Compound & Space group & Case & Theory & Formation energy per atom [eV per atom] & measured \\
\hline
Na$_7$TlCl$_8$ & R$\bar{3}$m & - & r2SCAN+rVV10 & -2.0 & - \\
ReTe$_2$ (rhenium ditelluride) & P$\bar{1}$ & - & rev-vdW-DF2 & 0.0 & - \\
ZrW$_2$O$_8$ (zirconium tungstate) & P2$_1$/m & - & r2SCAN+rVV10 & -2.6 & - \\
Ta$_{48}$Ge$_{15}$S & P1 & - & r²SCAN & -0.3 & - \\
Ba4TiBi4 & C2/c & - & r2SCAN+rVV10 & -1.0 & - \\
CsTaWN$_4$ & P6$_3$ & - & r2SCAN+rVV10 & -0.9 & - \\
Cs$_2$CoAl$_4$Si$_2$ & I4/mmm & - & r2SCAN+rVV10 & -0.1 & - \\
Mg$_2$RuRh & I4/mmm & - & r²SCAN & -0.1 & - \\
K$_2$H(NH$_2$) & Pnna & - & HSE & -0.3 & - \\
cubic Ba2MgUO6 & Fm-3m & - & r²SCAN & -3.3 & formation enthalpy -3.3641 eV/atom (298.15 K) \\
HeLa$_8$N$_8$ & F$\bar{4}$3m & - & r²SCAN & -1.4 & - \\
NaLiCdSnS4 & Pc & - & HSE06+D3 & -0.9 & - \\
NiSb2 & Pnnm & - & r²SCAN & -0.2 & formation enthalpy -74.1 kJ/mol, or -0.256 eV/atom (ε) \\
CdZn(NH$_2$)F$_3$ & Pmn2$_1$ & - & HSE & -1.5 & - \\
La3AgO6 & P2/m & - & r²SCAN & -2.9 & - \\
Ca$_2$B$_2$S$_5$ & C2/c & - & HSE & -1.3 & - \\
RbHf$_4$N$_5$ & P6$_3$mc & - & r²SCAN & -1.7 & - \\
Cs$_{20}$Ag$_8$BiAu$_2$Ta$_9$Te$_{40}$ & F222 & - & r2SCAN+rVV10 & -0.8 & - \\
K$_2$NiO$_2$ & I4/mmm & - & r²SCAN & -1.3 & - \\
InGa$_2$S$_3$ & C2/c & - & r2SCAN+rVV10 & -0.7 & - \\
EuIn$_{23}$As$_8$Se$_{23}$Br & Cm & - & r2SCAN+rVV10 & -0.6 & - \\
Ag3BiCu3O8 & C2/m & - & r²SCAN & -0.5 & - \\
WNi$_6$Sn & P2$_1$/m & - & r²SCAN & -0.1 & - \\
KCu8Mg2InSi4Te4Se12 & Pm & no spin & r²SCAN & -0.5 & - \\
B2 strontium monoxide & - & - & r2SCAN+rVV10 & -2.7 & SrO (Fm-3m): formation enthalpy -141.1 kcal/mol, or -3.059 eV/atom (298 K) \\
HoSc3Se & Pbcm & - & r²SCAN & -0.8 & - \\
Ba23Sr6CuO30 & P1 & - & r²SCAN & -2.7 & - \\
Sr$_2$La$_2$Bi$_3$ & I2$_1$3 & - & r2SCAN+rVV10 & -1.2 & - \\
Cd$_{14}$SnTe$_{16}$ & Cm & - & r2SCAN+rVV10 & -0.5 & - \\
Ba8Hf8O23(O2) & Pmmm & - & r²SCAN & -3.5 & - \\
Li2NiSn & F-43m & - & r2SCAN+rVV10 & -0.3 & - \\
Zr$_4$NbHgCdTlB$_8$ & P31m & - & r²SCAN & -0.8 & - \\